gaseous Ir(C5Me5)(CO)2, name: dicarbonyl(pentamethylcyclopentadienyl)iridium by binary-encounter-Bethe (BEB) theory on G0W0 levels//ωB97X-D3(BJ) (remark: not checked against measurements) => total electron-impact ionization cross section at the peak 39.4 Å², electron energy at the ionization cross section maximum 75 eV
gaseous SnCl3(OAc), name: (acetato)trichlorotin by binary-encounter-Bethe (BEB) theory on Hartree-Fock orbitals with an ωB97M-V threshold (remark: this method missed its lab check) => total electron-impact ionization cross section at the peak 18.2 Å²
gaseous Se(iPr)2, name: diisopropylselenium by binary-encounter-Bethe (BEB) theory on G0W0 levels//ωB97X-D3(BJ) (remark: this method missed its lab check) => total electron-impact ionization cross section at the peak 22.8 Å²
gaseous PtBr2, name: platinum dibromide by binary-encounter-Bethe (BEB) theory on G0W0 levels//ωB97X-D3(BJ) (remark: not checked against measurements) => total electron-impact ionization cross section at the peak 14.7 Å², electron energy at the ionization cross section maximum 66 eV
gaseous ZnEt(iPr), name: ethyl(isopropyl)zinc by binary-encounter-Bethe (BEB) theory on G0W0 levels//ωB97X-D3(BJ) (remark: this method missed its lab check) => total electron-impact ionization cross section at the peak 18.4 Å²
gaseous Se(SH), name: (sulfanyl)selenium by binary-encounter-Bethe (BEB) theory on Hartree-Fock orbitals with an ωB97M-V threshold (remark: this method missed its lab check) => total electron-impact ionization cross section at the peak 8.15 Å²
gaseous AgCl, name: silver monochloride by binary-encounter-Bethe (BEB) theory on G0W0 levels//ωB97X-D3(BJ) (remark: not checked against measurements) => total electron-impact ionization cross section at the peak 9.63 Å², electron energy at the ionization cross section maximum 74 eV
gaseous SnF(hmds), name: (bis(trimethylsilyl)amido)fluorotin by binary-encounter-Bethe (BEB) theory on G0W0 levels//ωB97X-D3(BJ) (remark: this method missed its lab check) => total electron-impact ionization cross section at the peak 33.1 Å²
gaseous CdH2, name: cadmium dihydride by binary-encounter-Bethe (BEB) theory on Hartree-Fock orbitals with an ωB97M-V threshold (remark: this method missed its lab check) => total electron-impact ionization cross section at the peak 5.10 Å²
gaseous SnF2(NH2), name: amidodifluorotin by binary-encounter-Bethe (BEB) theory on Hartree-Fock orbitals with an ωB97M-V threshold (remark: this method missed its lab check) => total electron-impact ionization cross section at the peak 7.32 Å²
gaseous SiF2Cl2, name: dichlorodifluorosilane by binary-encounter-Bethe (BEB) theory on G0W0 levels//ωB97X-D3(BJ) (remark: this method missed its lab check) => total electron-impact ionization cross section at the peak 10.4 Å²
gaseous Ir(PH3), name: (phosphine)iridium by binary-encounter-Bethe (BEB) theory on G0W0 levels//ωB97X-D3(BJ) (remark: not checked against measurements) => total electron-impact ionization cross section at the peak 14.6 Å², electron energy at the ionization cross section maximum 60 eV
gaseous InCl(NH2), name: amidochloroindium by binary-encounter-Bethe (BEB) theory on Hartree-Fock orbitals with an ωB97M-V threshold (remark: this method missed its lab check) => total electron-impact ionization cross section at the peak 9.73 Å²
gaseous TaF4(SMe), name: tetrafluoro(methanethiolato)tantalum by binary-encounter-Bethe (BEB) theory on G0W0 levels//ωB97X-D3(BJ) (remark: not checked against measurements) => total electron-impact ionization cross section at the peak 14.8 Å², electron energy at the ionization cross section maximum 92 eV
gaseous Mo(NMe2), name: (dimethylamido)molybdenum by binary-encounter-Bethe (BEB) theory on G0W0 levels//ωB97X-D3(BJ) (remark: not checked against measurements) => total electron-impact ionization cross section at the peak 16.5 Å², electron energy at the ionization cross section maximum 66 eV
gaseous CrO2(NMe2)2, name: bis(dimethylamido)dioxochromium by binary-encounter-Bethe (BEB) theory on Hartree-Fock orbitals with an ωB97M-V threshold (remark: not checked against measurements; its ionization threshold is unsure) => total electron-impact ionization cross section at the peak 20.0 Å², electron energy at the ionization cross section maximum 86 eV